## orthorhombic antiperovskite Ba$_{3}$GeO(100) surface, terminated by 2 Ba, with Ge beneath, from the bulk band edges
DFT-HSE06 results
ionization potential: 1.65 eV

## Cs2KTbCl6 [Fm-3m], (100) surface, ending in half a plane of Cs over Cl, from the bulk band edges
r2SCAN+rVV10 results
remark: 4f levels left out
ionization potential: 6.49 eV

## SrB$_{4}$O$_{7}$(100) surface [Pmn2$_{1}$], terminated by half a layer of SrO, with B beneath, from the bulk band edges
DFT-r2SCAN results
ionization potential: 5.32 eV

## CaN [C2/m], (001) surface, ending in Ca over N, from the bulk band edges
DFT-r2SCAN results
ionization potential: 1.81 eV